Crystal	Symmetry	System	Theory	Remark	Result
beta-Si3N4	P63/m	Cr on Si's site, net spin 1 μB at charge +1 and 2 μB at charge 0	DD-r2SCAN	from an extrapolated curve; such barriers missed their lab check, and real ones can be far lower	classical capture barrier from the configuration-coordinate curves (hole capture at charge 0) 0.00 eV
Lu5Pb3	P63/mcm, no. 193	cell and coordinates from the r²SCAN meta-GGA	LAK	-	mean Fermi velocity 3.06 ×10⁵ m/s
adsorbed PO on Si-terminated TaSi2(10-12)	-	-	rev-vdW-DF2	some starts fell apart, so it may be short-lived	shortest bond from adsorbate O to surface Si 1.75 Å; shortest bond from adsorbate O to surface Ta 2.22 Å; shortest bond from adsorbate P to surface Si 2.26 Å; shortest bond from adsorbate P to surface Ta 2.63 Å; O-P bond length within the adsorbate 1.82 Å
amorphous InGaZnO4 of low density (4.75 g/cm³)	-	Ga atom (neighbours O at 1.82, 1.86, 1.87 and 1.87 Å; nearest metal Ga at 2.85 Å; 4.71 Å from the defect) at an O vacancy (charge +1; the missing O was bonded to 1 In, 1 Ga and 1 Zn; nearest metals Zn at 1.9 Å, In at 2.1 Å, Ga at 2.1 Å, Ga at 3.1 Å and Zn at 3.7 Å)	r2SCAN meta-GGA	a learned potential made the glass; this form is never the stable one in HSE06	net s spin on the atom (in its PAW sphere) 0.002 electrons; net p spin on the atom (in its PAW sphere) 0.003 electrons; net d spin on the atom (in its PAW sphere) 0.002 electrons
C on O's site in a stack of amorphous HfO2 between W(110) electrodes with 6.2 more O per nm²	-	1.0 Å from the outermost atomic plane of the electrode at interface 1, coordinated by 1 Hf and 2 W, 8.8×10¹³ cm⁻²	LAK	one site in one model; not checked against measurements	formation energy at the electrode's Fermi level (against graphite and O2 molecules) 4.39 eV
the gas-phase dissociation SnHCl2⁺ → SnHCl + Cl⁺	-	-	ωB97M-V//ωB97X-D3(BJ)	not checked against measurements	dissociation energy at 0 K 7.23 eV
the reaction CH3C(CH3)N* + O* → CH3C(CH2)N* + OH* on Ni(111)	-	-	harmonic transition-state theory on rev-vdW-DF2	this method missed its lab check on barriers	log10 of the forward rate constant in s⁻¹ (200 °C, per site at unit coverages) 3.5; log10 of the forward rate constant in s⁻¹ (300 °C, per site at unit coverages) 5.1; log10 of the forward rate constant in s⁻¹ (400 °C, per site at unit coverages) 6.2; log10 of the backward rate constant in s⁻¹ (300 °C, per site at unit coverages) 8.3
MoOCl3 adsorbed on Si-terminated hexagonal MoSi2(10-11)	-	-	detailed balance with unit sticking on RPBE//rev-vdW-DF2	the same calculation in rev-vdW-DF2 missed its lab check on binding energies; some starts fell apart, so it may be short-lived	log10 of the desorption rate constant in s⁻¹ (200 °C) 6.0; log10 of the desorption rate constant in s⁻¹ (300 °C) 8.3; log10 of the desorption rate constant in s⁻¹ (400 °C) 9.9
bare Cu2O(111)	-	ordered monolayer of the thiol C8H18S (R-SH → RS* + H*, R = octyl, H* on a surface anion), 3.23 molecules per nm², 1 per cell	rev-vdW-DF2	this kind of calculation missed its lab check; a non-stoichiometric surface may be more stable; includes a rearrangement of the surface	monolayer thickness (from the uncoated surface's top atom to the molecules', not counting H) 7.9 Å
uncovered Mo(110) compared with a NH2/NH3 (3:1)-terminated AlN(0001) surface, one group per top Al atom	-	initial uptake of MoCl5 after the inhibitor acetylacetone (enol) (100 Pa; a full layer wherever it stays), gas-phase precursor at a pressure of 10 Pa	transition-state theory on r2SCAN+rVV10 (no better than guessing on published processes)	this method missed its lab check on sticking probabilities; first steps on ideal surfaces, not a film's selectivity; the limits are for a further step that takes 1 s or no time; this approach missed its lab check on selectivity; uptake on AlN may be too low; uptake on Mo(110) is rough	lower limit of log10 of the uptake rate on Mo(110) over that on AlN (400 °C) -2.9; lower limit of log10 of the uptake rate on Mo(110) over that on AlN (550 °C) -4.8; upper limit of log10 of the uptake rate on Mo(110) over that on AlN (400 °C) 3.6; upper limit of log10 of the uptake rate on Mo(110) over that on AlN (550 °C) 3.2
hydroxylated α-Al2O3(0001) with 15.3 bridging OH/nm², after substitution of 0.7 OH/nm² by Br	-	1.37 nm^2 surface supercell	HSE06//r2SCAN+rVV10	-	highest occupied level of the slab's upper half (relative to vacuum) -6.80 eV; lowest unoccupied level of the slab's upper half (relative to vacuum) -0.92 eV
gaseous MnMe(CO)2⁻	-	quartet, anion of: dicarbonyl(methyl)manganese	B2GP-PLYP-D3(BJ)//ωB97X-D3(BJ)	the doublet is spin-contaminated, so the true gap may differ much	electronic energy of the doublet relative to the quartet 0.20 eV